{"formula": "freestanding (111)-oriented Hf₀.₅Zr₀.₅O₂ thin film 3 cation layers thick, cut from the ferroelectric orthorhombic Pca2_1 phase", "case": "polar axis c, Hf and Zr in alternate planes, with 4 × (O replaced by 2 F) on each face per 45 Å² cell", "xc": "r2SCAN+rVV10", "remark": "not checked against measurements", "parent bulk phase energy with the monoclinic (P21/c) bulk set to zero [meV per cation]": 38.7}
{"formula": "a free-standing (010) film of 2 cation layers cut from antipolar orthorhombic (Pbca) HfO2", "case": "indexed on a 10.0 × 5.2 × 5.0 Å cell, bare", "xc": "PBEsol on r2SCAN+rVV10 geometries", "remark": "not checked against measurements", "parent bulk phase energy with the monoclinic (P21/c) bulk set to zero [meV per cation]": 42.3}
{"formula": "freestanding (100)-oriented ZrO₂ thin film 6 cation layers thick, cut from the ferroelectric orthorhombic Pca2_1 phase", "case": "polar axis c, with 1 × (O added as a peroxide) on each face per 26 Å² cell", "xc": "one-shot HSE06 on r2SCAN+rVV10 orbitals and geometries", "remark": "not checked against measurements", "parent bulk phase energy with the monoclinic (P21/c) bulk set to zero [meV per cation]": 62.4}